First-principles data

Within r2SCAN+rVV10, the reaction O-H* + InMe3 → O-InMe2* + CH4 (first ligand exchange) on tetragonal α-cristobalite SiO₂(101), 2.4 OSiMe3 nm⁻² plus 2.4 OH nm⁻² (1.63 nm² surface cell) is found to have a highest occupied level of the slab (before the step, relative to vacuum) of -6.86 eV, a lowest unoccupied level of the slab (before the step, relative to vacuum) of -0.94 eV and a change in the cell's outward dipole (at the transition state, from the surface before the step) of 0.07 e Å.